* Ge2Si3Se5 [Immm]: r2SCAN+rVV10 D_calc 4.30 g/cm³, energy above the convex hull of competing phases 278 meV per atom, cohesive energy per atom 3.71 eV atom⁻¹, electronic density of states at the Fermi level N(EF) 0.12 per eV per atom
* Zr2(BO4)(PO4) [I-4, #82]: r2SCAN shear modulus of elasticity 111 GPa, Young modulus 290 GPa
* Mg5B4 [Immm, #71]: r2SCAN D_calc 2.25 g/cm³, energy above the convex hull of competing phases 102 meV per atom, cohesive energy per atom 3.72 eV atom⁻¹, electronic density of states at the Fermi level N(EF) 0.19 per eV per atom
* MoRu3 (10-13) surface [P6_3/mmc, #194]: r2SCAN surface energy 2.85 J/m²
* Cr3N2 [I4/mmm]: r2SCAN+rVV10 D_calc 6.20 g/cm³, energy above the convex hull of competing phases 87 meV per atom, cohesive energy per atom 4.83 eV atom⁻¹, electronic density of states at the Fermi level N(EF) 0.10 per eV per atom
* Co3NiAlSi3 [P1], (001) surface, no spin: r2SCAN surface energy 2.06 J/m²
* CaY2O4 [Pnma, #62]: the learned potential PET-MAD, at its own relaxed structure and not DFT's mean atomic volume of the MLFF-optimized structure 13.76 A^3/atom, MLIP formation energy (MLIP-relaxed structures) -3.641 eV atom⁻¹, MLIP energy above competing phases (MLIP-relaxed structures) 60 meV per atom
* (C2H5ON)(As4O6) [P-1, #2]: HSE06+D3 magnetization M 0.00 μB/atom
* Ag2CdGeO4 [C2/c, #15]: r2SCAN magnetization M 0.00 μB/atom
* Fe2GaAl [I4/mmm, #139]: r2SCAN D_calc 6.83 g/cm³, energy above the convex hull of competing phases 62 meV per atom, cohesive energy per atom 4.07 eV atom⁻¹, electronic density of states at the Fermi level N(EF) 0.23 per eV per atom
* Ca3Ru [R-3m, #166]: r2SCAN D_calc 2.57 g/cm³, energy above the convex hull of competing phases 29 meV per atom, cohesive energy per atom 3.11 eV atom⁻¹, electronic density of states at the Fermi level N(EF) 0.61 per eV per atom
* Na3TbHfO5 [C2/c, #15]: r2SCAN E_f -2.91 eV atom⁻¹
* Au2RuO5 [Imma, #74]: r2SCAN maximum local magnetic moment 0.57 Bohr magnetons, spontaneous magnetization 0.00 T, energetic preference for ferromagnetism over the lowest-lying alternative ordering -59 meV per magnetic atom
* Cs2Ag2PaTe4 (0 1 0) surface [C222, #21]: r2SCAN+rVV10 ionization potential 2.37 eV
* TiNbMn4 [P6_3mc, #186]: PBEsol magnetization M 0.00 μB/atom
* Rb3TlAt4 (01-18) surface [R-3m, #166]: r2SCAN+rVV10 surface energy 0.15 J/m²